DFT results

formula; case; method; remark; result
a-InGaZnO4; "In atom (bonded to 6 O; 2.81 Å from the defect) at an O vacancy holding two H (charge +2; as one H on metal and a hydroxyl; the missing O was bonded to 1 In, 1 Ga and 1 Zn; nearest metals Ga at 1.8 Å, In at 2.4 Å, Zn at 2.5 Å, Zn at 3.0 Å and Ga at 3.6 Å)"; LAK on r2SCAN geometries; "such values missed their lab check, which had only other elements; a learned potential made the glass"; C_Q(¹¹⁵In) -132 MHz
HCl(ads) on NiSi(111) with Ni/Si termination; -; optB88-vdW//rev-vdW-DF2; the same calculation in rev-vdW-DF2 missed its lab check; adsorption energy E_ads (negative = bound) -0.31 eV